Ti_Ag^{0} in Ti2Ag (I4/mmm) (27-atom supercell at +2% (001) epitaxial strain) was studied in PBEsol, where its average outward displacement of the defect's nearest neighbors equals -0.008 Å and its max. displacement of host atoms equals 0.020 Å.
In the lab, Pt2Si (I4/mmm) shows a formation enthalpy of -213 kJ/mol (298 K). Pt2Si (diplatinum silicide) (I4/mmm) was studied in MACE-MPA-0 (machine-learned potential) (remark: doubtful), where its formation energy equals -0.7 eV/atom.